Simulation summary

- tetragonal CrCoPt₂ (P4/mmm), +4.5% biaxial strain in the (001) plane: HSE calculated energy band gap 0.00 eV
- cubic NbCu₃ (Fm3̄m): TM density of electronic states g(E) within roughly 0.2 eV on either side of the Fermi level 0.375 states/eV per atom, ⟨v_F⟩ 3.975 10⁵ m/s
- triclinic C₁₄H₁₄N₄O₄ (P1̄), +3% biaxial strain in the (001) plane: r2SCAN+D3(BJ) first-shell N bond distance (max.) 1.415 Å, strain component in the direction normal to (001) -3.589 %
- tetragonal ordered Mo₀.₅W₀.₅O₃ (P4mm), -2.4% uniaxial strain along [110]: r²SCAN a 5.225 Å, c-axis length 4.084 Å, mass per unit volume 5.599 g/cc, average nearest-neighbour interatomic distance 1.797 Å, distance from molybdenum to the closest atom in its first coordination shell 1.702 Å, first-shell Mo bond distance (max.) 1.905 Å
- tetragonal ordered Cs₀.₅Na₀.₅Br (P4/nmm), +0.75% biaxial strain in the (001) plane: N12-SX calculated lowest direct band-gap energy E_dir 5.162 eV
- cubic CaTiO₃ (Pm3̄m): rigid-ion Morse (force field) energy relative to the Pnma phase 29.86 meV per atom
- ecandrewsite (ZnTiO₃), -1% uniaxial strain along [0001]: revTPSS (remark: doubtful) hole effective mass m_h* harmonically averaged over directions 1.416 mₑ
- rhombohedral Fr₄MgP₂ (R3̄m): HSE mean atomic volume 48.3 Å³/atom
- orthorhombic Mg₃HfTi₂Cu₆ (Cmmm): HSE calculated energy band gap 0.00 eV
- cubic CrFeRhGe (F4̄3m): HSE (remark: doubtful: the run may have ended in a false, metastable or unconverged electronic or spin state) density of electronic states g(E) within roughly 0.2 eV on either side of the Fermi level 0.858 states/eV per atom, spin polarization near E_F -47.21 %, largest local magnetic moment (spin contribution) 2.924 μ_B
- cubic Mn₄Rh₄Ir₃PtSi₄ (P4̄3m): HISS density of electronic states g(E) within roughly 0.4 eV on either side of the Fermi level 0.175 states/eV per atom, spin polarization near E_F 85.83 %, largest local magnetic moment (spin contribution) 4.154 μ_B
- tetragonal Ba₃ScPt₄ (P4/mmm): PBEsol+SOC density of electronic states g(E) within roughly 0.2 eV on either side of the Fermi level 0.320 states/eV per atom
- wurtzite InP, +1.5% shear strain between [0001] and [1-100]: Vashishta (force field) total energy per atom referenced to zero strain 0.540 meV per atom, shear stress component 0.427 GPa
- tetragonal Ta₄RhNi (I422): GGA-PBEsol min. optical phonon freq. at Γ (imag. as negative) 91.11 cm-1
- rhombohedral HfTa₂AlC₃ (R3m): PET-OMat-S (machine-learned potential) elastic stiffness constant C44 46.93 GPa, Hill-averaged Poisson ratio 0.305, longitudinal wave velocity of the polycrystalline aggregate 5.260 km/s, transverse wave speed c_T in a polycrystalline solid 2.788 km/s, Debye temperature (elastic) 399.7 K
- rhombohedral Y₅N (R3̄m), -2.25% uniaxial strain along [1-100]: GGA-PBEsol mean atomic volume 25.3 Å³/atom